| formula | functional | interface energy [J/m²] |
|---|---|---|
| titanium disilicide/silicon(111) interface, with As segregation | r²SCAN | 1.24 |
| CuZn/4H-SiC(0001) interface | r²SCAN | 2.34 |
| molybdenum/Cd2SeTe(110) interface | r²SCAN | 1.27 |
| TaV2/c-BN(001) interface | r²SCAN | 2.48 |
| Au3In/aluminum nitride (000-1) interface | r²SCAN | 1.64 |
| vanadium phosphide/silicon(001) interface | r²SCAN | 1.90 |
| Ti3Au/3C-SiC(001) interface | r²SCAN | 1.53 |
| HfPt3/c-BN(001) interface | r²SCAN | 4.25 |
| nickel/H-terminated diamond(001) interface | r²SCAN | 2.69 |
| nickel monosilicide/cadmium sulfide (000-1) interface | r²SCAN | 1.35 |
| VCoSi on AlGaN2(0001) | r²SCAN | 2.52 |
| NbRh/InGaAs2(001) interface | r²SCAN | 0.61 |
| PdSn4/AlGaN2(000-1) interface | r²SCAN | 1.72 |
| HfRh3 on O-terminated diamond(001) | r²SCAN | -2.69 |
| Mo3Os/beryllium telluride (001) interface | r²SCAN | 1.80 |
| Hf3Si2 on O-terminated diamond(001) | r²SCAN | -5.30 |
| ErPt2/c-BN(001) interface | r²SCAN | 3.09 |
| zirconium digermanide/6H-SiC(0001) interface | r²SCAN | 1.60 |
| Nb3Au2/3C-SiC(001) interface | r²SCAN | 2.10 |
| ZrAg/O-terminated diamond(001) interface | r²SCAN | -6.62 |
| titanium nitride/Ga2AsSb(001) interface | r²SCAN | 1.28 |
| Ir2Si/AlGaN2(000-1) interface | r²SCAN | 1.87 |
| gallium/aluminum nitride (000-1) interface | r²SCAN | 1.63 |
| molybdenum disilicide/silicon(110) interface, with Zn segregation | r²SCAN | 1.72 |
| palladium/germanium(110) interface | r²SCAN | -2.99 |
| HfGa2/InAlAs2(001) interface | r²SCAN | 0.78 |
| ScNi2Ga/cadmium telluride (001) interface | r²SCAN | 0.05 |
| VSb2 on GaN(000-1) | r²SCAN | 0.76 |
| Hf5Si3/gallium arsenide (001) interface | r²SCAN | 0.44 |
| Ta2AlC/6H-SiC(0001) interface | r²SCAN | 0.62 |
| hafnium carbide/gallium antimonide (110) interface | r²SCAN | 0.64 |
| VRh/H-terminated diamond(110) interface | r²SCAN | 1.04 |